First-principles data

Q: What does revPBE+D3(BJ) give for GaCsS2-mC16 (remark: doubtful: it includes the strain energy of another functional's geometry)?
A: The heat of formation is -1.17 eV atom⁻¹.

Q: What does DFT (PBE) give for GeSb2Se4 in R-3m?
A: The heat of formation is -0.02 eV atom⁻¹.

Task: estimate the PET-OMAD-S (machine-learned potential) result for Ga2NP in P3m1.
Answer: heat of formation -0.25 eV atom⁻¹

Task: estimate the MACE-MPA-0+D3(BJ) (machine-learned potential) result for rubidium zinc chloride (RbZnCl3) in P6_3/mmc.
Answer: heat of formation -1.69 eV atom⁻¹